Calculated properties

formula	space group	case	functional	result
monoclinic Bi$_{2}$Rh$_{3}$Se$_{2}$	C2/m, no. 12	P incorporated on the Se sublattice ($\mathrm{P_{Se}}$), 1 out of 8	r²SCAN	lattice constant a 11.46 Å; cell parameter along the b axis 8.383 Å; unit-cell parameter c 8.329 Å; average distance from the impurity site to the 3 nearest atoms 2.285 Å; relative change in mean atomic volume -1.240 %
stannite Ag2CdGeSe4	I-42m	Zn substituting for Ag, 1 in 8	r²SCAN	lattice constant a 5.940 Å; unit-cell parameter c 11.97 Å; average distance from the impurity site to the 4 nearest atoms 2.484 Å; relative change in mean atomic volume -0.160 %
Cs2YbCl4	I4/mmm	-	r²SCAN	lattice constant a 5.313 Å; unit-cell parameter c 17.27 Å; volumetric mass density 3.955 g/cc; ⟨d$_{NN}$⟩ 2.897 Å; mean nearest-neighbor distance d$_{NN}$(Cl) 2.674 Å
rhombohedral Li$_{2}$SiTeO$_{6}$	R3, no. 146	-	HSE06	lattice constant a 4.882 Å; unit-cell parameter c 14.36 Å
rock-salt TaC	-	Zn incorporated on the Ta sublattice ($\mathrm{Zn_{Ta}}$), 1 out of 27	r²SCAN	lattice constant a 4.462 Å; average distance from the impurity site to the 6 nearest atoms 2.254 Å; relative change in mean atomic volume -0.039 %
ZrSeTe	-	sheet	r²SCAN	lattice constant a 3.926 Å; cell parameter along the b axis 6.784 Å; thickness excluding van der Waals radii 3.602 Å
α-Ge$_{3}$N$_{4}$	-	vanadium incorporated on the Ge sublattice (site 2 of 2), 1 out of 12	r²SCAN	lattice constant a 8.245 Å; unit-cell parameter c 5.955 Å; average distance from the impurity site to the 4 nearest atoms 1.858 Å; relative change in mean atomic volume 0.835 %
cubic Mo$_{2}$Ti	Fd$\bar{3}$m, no. 227	-	r²SCAN	lattice constant a 7.383 Å